Calculated properties

PET-OMat, anharmonic (SCPH), on a structure that the potential relaxed and DFT didn't predicts that TlAgHgTeSe in Pnma (temperature: 600) has a lowest static frequency in the superlattice at 600 K by SCPH in a learned potential of -5 cm⁻¹, a static frequency of the softest mode that doubles the cell at 600 K by SCPH in a learned potential of -2 cm⁻¹, a static frequency of the lowest optical mode at Γ at 600 K by SCPH in a learned potential of 9 cm⁻¹, a static frequency of the lowest optical mode at Γ, if it's polar, at 600 K by SCPH in a learned potential of 9 cm⁻¹, an anharmonicity σ, with zero-point motion, at 600 K by SCPH in a learned potential of 0.61 and a volume at 600 K by SCPH in a learned potential of 32.29 Å³ per atom. PET-OMAD, anharmonic (SCPH), on a structure that the potential relaxed and DFT didn't predicts that LiAgTe in Pnma (temperature: 600) has a lowest static frequency in the superlattice at 600 K by SCPH in a learned potential of 18 cm⁻¹, a static frequency of the softest mode that doubles the cell at 600 K by SCPH in a learned potential of 18 cm⁻¹, a static frequency of the lowest optical mode at Γ at 600 K by SCPH in a learned potential of 19 cm⁻¹, an anharmonicity σ at 600 K by SCPH in a learned potential of 0.55, a volume at 600 K by SCPH in a learned potential of 22.79 Å³ per atom and a vibrational free energy at 600 K by SCPH in a learned potential of -212.0 meV per atom. PET-OMAD, anharmonic (SCPH), on a structure that the potential relaxed and DFT didn't gives Sn4SrTe5 in I4/m (temperature: 600) a lowest static frequency in the superlattice at 600 K by SCPH in a learned potential of 19 cm⁻¹, a static frequency of the softest mode that doubles the cell at 600 K by SCPH in a learned potential of 25 cm⁻¹, a static frequency of the lowest optical mode at Γ at 600 K by SCPH in a learned potential of 40 cm⁻¹, a static frequency of the lowest optical mode at Γ, if it's polar, at 600 K by SCPH in a learned potential of 40 cm⁻¹, an anharmonicity σ at 600 K by SCPH in a learned potential of 0.45 and a volume at 600 K by SCPH in a learned potential of 33.38 Å³ per atom.